Simulation summary

HSE06 ΔSCF on r2SCAN+rVV10 geometries predicts that a Ti atom (in Cl3Ti; bonded to 3 Cl, and to 3 O of the surface) of the adsorbed product of the step TiCl4 → TiCl3* + Cl* on bare r-TiO2(110) (rutile phase) (θ = 0.87 nm⁻²) (remark: its lab check passed, but had no case like this; the product may have lower forms; less sure for a transition metal in a compound) has an EB(Ti 2p3/2) − EB(substrate Ti 2p3/2) of -0.29 eV.
RPBE ΔSCF on r2SCAN+rVV10 geometries predicts that a Ti atom (in Cl2Ti; bonded to 2 Cl, and to 4 Co of the surface) of the adsorbed product of the step TiCl3* → TiCl2* + Cl* (earlier: TiCl4 dissociates at its bond to Cl) on bare Co(0001) (coverage 1.19 per nm²) (remark: not checked against measurements; the product may have lower forms; about the mean of a spin-split line; less sure for a transition metal in a compound) has a XPS chemical shift of Ti 2p3/2 vs. Ti bonded to 4 Cl in TiCl4(g) (adsorbate-free surface work function added) of -5.61 eV.
r2SCAN ΔSCF on r2SCAN+rVV10 geometries gives a surface Ti atom (bonded to 5 N, and to Ga of the adsorbate; level with the adsorbate-free surface's top heavy atom) beside the adsorbed product of the step GaMe3 → GaMe2* + Me* on bare TiN(100) surface (θ = 0.86 nm⁻²) (remark: its lab check passed, but had no case like this; the program warned about the relaxation's electronic state; the product may have lower forms) an EB(Ti 2p3/2) − EB(substrate Ti 2p3/2) of 0.03 eV, an initial-state part of BE(Ti 2p3/2) − BE(substrate Ti 2p3/2) of -0.07 eV and a final-state relaxation term in BE(Ti 2p3/2) − BE(substrate Ti 2p3/2) of 0.10 eV.
r2SCAN ΔSCF on r2SCAN+rVV10 geometries gives a surface Ti atom (bonded to 8 Si, and to Cl of the adsorbate; 0.1 Å above the adsorbate-free surface's top heavy atom; one of 2 alike) beside reacted SOCl2 (split into S (on Si and Ti), O (on Si and Ti) and 2 × Cl (on Ti)) on bare C54-TiSi2(001) (coverage 0.64 per nm²) (remark: its lab check passed, but had no case like this; the thin slab distorts; the surface is metastable, as it has a lower form; other products may be lower) an EB(Ti 2p3/2) − EB(substrate Ti 2p3/2) of 0.87 eV, an initial-state part of BE(Ti 2p3/2) − BE(substrate Ti 2p3/2) of 1.10 eV and a final-state relaxation term in BE(Ti 2p3/2) − BE(substrate Ti 2p3/2) of -0.23 eV.
r2SCAN ΔSCF on r2SCAN+rVV10 geometries gives a Ti atom (bonded to 4 O) of intact adsorbed Ti(OiPr)4 on clean Cu(111) (θ = 0.67 nm⁻²) (remark: not checked against measurements; less sure for a transition metal in a compound) a core-level Ti 2p3/2 binding-energy shift (relative to Ti bonded to 4 O in gaseous Ti(OiPr)4, after adding the adsorbate-free surface's work function) of -1.06 eV, an initial-state part of the Ti 2p3/2 shift (relative to Ti bonded to 4 O in gaseous Ti(OiPr)4, after adding the adsorbate-free surface's work function) of 2.18 eV and a final-state (screening) part of the Ti 2p3/2 shift (relative to Ti bonded to 4 O in gaseous Ti(OiPr)4, after adding the adsorbate-free surface's work function) of -3.24 eV.